Formula, Space group, Theory, Result
NaSbF₆, #149, r2SCAN, "maximum thickness-mode coupling k_t² for longitudinal bulk acoustic waves 0.1 %; piezoelectric charge coefficient d33 along the direction of its maximum 6.7 pC/N; maximum longitudinal piezoelectric constant e33 0.03 C/m²; max. clamped-film piezoelectric constant e31,f 0.20 C/m²; g33,max 190.0 mV m/N; (e31,f²/ε)_max 1.2 GPa"
Li₂CaSnSe₄, #121, r2SCAN, "maximum thickness-mode coupling k_t² for longitudinal bulk acoustic waves 7.9 %; piezoelectric charge coefficient d33 along the direction of its maximum 36.8 pC/N; maximum longitudinal piezoelectric constant e33 0.74 C/m²; g33,max 214.0 mV m/N; piezoelectric d coefficient for hydrostatic loading 0.0 pC/N; max. piezoelectric shear coefficient d_shear 150.7 pC/N"